Q: What does PBE0 give for a Sb–Sb defect pair (Sb_Sn–Sb_Sn) in rutile SnO₂?
A: The Eb for Sb_Sn¹⁺ + Sb_Sn¹⁺ → (Sb_Sn-Sb_Sn)²⁺ (positive if bound) is -0.37 eV.

Task: estimate the r2SCAN+rVV10 with HSE06 band edges result for a Rb-site vacancy in Rb₂Te₃ [Pnma] (growth conditions most conducive to defect formation) (remark: further charges may be stable).
Answer: defect formation enthalpy with the Fermi energy at midgap 0.58 eV

Q: What does r2SCAN+rVV10 give for a neutral Mo-site vacancy in MoSeS [P-6m2] (under Mo-rich growth conditions, lattice site 1d (1/3, 2/3, 0.5))?
A: The formation energy of the unrelaxed defect is 6.29 eV and the change in net magnetic moment is 4 μB.

Q: What does r2SCAN+U+rVV10 give for SnMnI₄ [C2/m]?
A: The formation energy from the elements is -0.7 eV atom⁻¹.

Task: estimate the r2SCAN with HSE06 band edges result for a substitutional Sn impurity at the In site in In₂Si₂O₇ [C2/m] (growth conditions most conducive to defect formation) (remark: further charges may be stable).
Answer: formation energy E_f of the defect with charge +1 for a Fermi level at the top of the valence band -2.94 eV and formation energy E_f of the defect with charge -1 for a Fermi level at the top of the valence band 5.52 eV

Task: estimate the r2SCAN+rVV10 result for ErCl₃ [C2/m].
Answer: basal spacing of the crystal 5.91 Å and closest interlayer contact distance 3.68 Å

Task: estimate the r2SCAN+U result for the (001) surface of Na4Fe2O5 [P21/c] (ending in 2 Na over 2 O, from the bulk band edges).
Answer: E_vac − E_VBM 4.0 eV

Task: estimate the DFT (r2SCAN) result for GaCo₄Fe₃(1 0 1) surface [P4/mmm] (half a plane of Fe termination above 2 Co).
Answer: work function φ 4.1 eV

Q: What does r2SCAN+rVV10 give for InMnCuTe₃(0 1 0) surface [Cm] (InMnCuTe3 termination above InMnCuTe3)?
A: The displacement of surface copper atoms away from the middle of the slab is -0.66 Å, the displacement of surface indium atoms away from the middle of the slab is -0.52 Å and the displacement of surface manganese atoms away from the middle of the slab is -0.93 Å.

Q: What does DFT (r2SCAN) give for K₃HoP₂O₈(0 0 1) surface [P2₁/m] (O termination above K)?
A: The surface energy σ is 0.7 J m-2.

Task: estimate the hybrid DFT (HSE06) result for AsSe₂(3 1 0) surface [C2/m] (Se termination above Se and As, from the bulk band edges).
Answer: electron affinity 4.3 eV

Q: What does hybrid DFT (HSE06) give for a Sb-site vacancy in AuNa₂Sb [Cmcm]?
A: The (0/1+) defect level above the top of the valence band is 0.67 eV and the donor ionization energy (0/1+) is 0.00 eV.

Q: What does r2SCAN with HSE06 band edges give for a Ta-site vacancy in TaTlS₃ [Pnma] (remark: further charges may be stable)?
A: The (1−/1+) defect level above the top of the valence band is 0.45 eV, the (1−/1+) defect level below the bottom of the conduction band is 0.64 eV, the (5−/1−) defect level above the top of the valence band is 1.07 eV and the (5−/1−) defect level below the bottom of the conduction band is 0.02 eV.

Task: estimate the r2SCAN+U result for tetragonal WNiSr₂O₆(1 0 1) surface (half a plane of Ni termination above O, from the bulk band edges).
Answer: electron affinity 1.5 eV

Task: estimate the r2SCAN with HSE06 band edges result for a native P interstitial in Na₃BP₂ [P2₁/c].
Answer: unpaired-spin count for q = +1 0.00, unpaired-spin count for q = 0 1 and unpaired-spin count for q = -1 0.00

Q: What does DFT (r2SCAN) give for the (111) surface of Ca2ZrS4 [Pbam] (ending in 2 S over Ca, from the bulk band edges)?
A: The electron affinity is 3.9 eV.

Q: What does r2SCAN with HSE06 band edges give for a substitutional F impurity at the S site in stannite SnHgCu₂S₄ (growth conditions most conducive to defect formation) (remark: further charges may be stable)?
A: The defect formation enthalpy with the Fermi energy at midgap is 0.99 eV.

Q: What does r2SCAN+U give for Co₃Ca₂O₈(0 1 -1) surface [P-1] (O termination above O and CaCo)?
A: The surface energy σ is 1.1 J m-2.

Q: What does hybrid DFT (HSE06) give for marcasite FeS₂(0 1 0) surface (S termination above Fe, from the bulk band edges)?
A: The electron affinity is 3.3 eV.

Task: estimate the DFT (r2SCAN) result for InCd₂CuS₄(1 1 0) surface [I-42m] (S termination above 2 Cd and, on the other side, CuInS₂ termination above S).
Answer: γ_avg 0.49 J m-2 and half the trace of the mean surface stress tensor (tensile positive) 0.1 N/m

Q: What does DFT (r2SCAN) give for a dilute substitutional O impurity at the S site in Pd₄S [P-42₁c]?
A: The heat of solution ΔH_sol at the solubility limit is 2.01 eV and the volume change is -5.6 Å³ per solute atom.

Q: What does r2SCAN+rVV10 give for the (001) surface of Cu2MgSnTe4 [P-42m] (ending in half a plane of Cu over 2 Te)?
A: The average surface stress (fxx + fyy)/2 (positive in tension) is 0.1 N/m.

Task: estimate the hybrid DFT (HSE06) result for TiBa₂Se₄(1 0 -1) surface [P2₁/m] (Ba termination above Se, from the bulk band edges).
Answer: E_vac − E_VBM 4.8 eV

Q: What does r2SCAN+rVV10 with HSE06 band edges give for a substitutional Si impurity at the Al site in cubic AlSb?
A: The unpaired-spin count for q = +1 is 0.00, the unpaired-spin count for q = 0 is 1 and the unpaired-spin count for q = -1 is 0.00.

Task: estimate the hybrid DFT (HSE06) result for a substitutional Nb impurity at the Ti site in Ti₄Ag₂O₉ [C2/m] (4i Wyckoff site with reduced coordinates (0.39, 0, 0.14)) (remark: further charges may be stable).
Answer: (0/1+) defect level above the top of the valence band 2.59 eV and donor ionization energy (0/1+) 0.58 eV

Q: What does r2SCAN with HSE06 band edges give for a substitutional Se impurity in diamond (C)?
A: The (1+/2+) defect level above the top of the valence band is 2.85 eV, the (1+/2+) defect level below the bottom of the conduction band is 2.45 eV, the (0/1+) defect level above the top of the valence band is 3.92 eV, the donor ionization energy (0/1+) is 1.38 eV, the acceptor ionization energy (1−/0) is 4.99 eV and the (1−/0) defect level below the bottom of the conduction band is 0.31 eV.

Task: estimate the DFT (r2SCAN) result for Si on Zr's site next to a vacancy of Zr in monoclinic ZrO2 [P21/c].
Answer: metastable (2−/1−) defect level above the top of the valence band 0.97 eV and metastable (3−/2−) defect level above the top of the valence band 0.71 eV

Q: What does DFT (r2SCAN) give for a neutral I-site vacancy in Al₃Li₄Ge₃O₁₂I [P-43n] (I-rich conditions)?
A: The defect formation energy is 3.4 eV.

Q: What does r2SCAN with HSE06 band edges give for a native O interstitial in Nb₂Ba₂O₇ [Cmc2₁] (growth conditions most conducive to defect formation) (remark: further charges may be stable)?
A: The formation energy E_f of the defect with charge +3 for a Fermi level at the top of the valence band is -1.79 eV, the formation energy E_f of the defect with charge +2 for a Fermi level at the top of the valence band is -0.44 eV, the formation energy E_f of the defect with charge +1 for a Fermi level at the top of the valence band is 0.88 eV, the formation energy E_f of the defect with charge 0 for a Fermi level at the top of the valence band is 2.43 eV, the formation energy E_f of the defect with charge -1 for a Fermi level at the top of the valence band is 4.49 eV and the formation energy E_f of the defect with charge -2 for a Fermi level at the top of the valence band is 6.51 eV.

Task: estimate the r2SCAN+rVV10 result for Ge at infinite dilution in 1T-HfTe₂ (remark: it replaces Hf; with a chemical potential of -2.89 eV for the replaced atom).
Answer: solution energy referenced to the solute's elemental chemical potential 0.51 eV

Q: What does r2SCAN with HSE06 band edges give for a substitutional Cr impurity at the Ga site in GaInAg₂S₄ [I-4] (remark: further charges may be stable)?
A: The zero-phonon line energy E_ZPL for capture of an electron by the defect with charge +1 is 1.02 eV, the dFC (electron capture, initial charge state +1) is 0.35 eV, the mean phonon energy of the q → q − 1 electron-capture transition with q = +1 is 34 meV, the HR factor S, lower limit (e⁻ capture, charge state +1) is 10.5, the classical electron capture barrier for charge state +1 is 0.32 eV and the photoluminescence peak energy for radiative recombination of a conduction-band electron with the defect in charge state +1 is 0.67 eV.

Q: What does hybrid DFT (HSE06) give for 4H-ZnS(21-30) surface [P6₃mc] (half a plane of Zn₂S₂ termination above ZnS, from the bulk band edges)?
A: The E_vac − E_VBM is 6.7 eV.
In the lab, ZnS (phase not stated) shows an ionisation energy of 7.5 eV (photothreshold).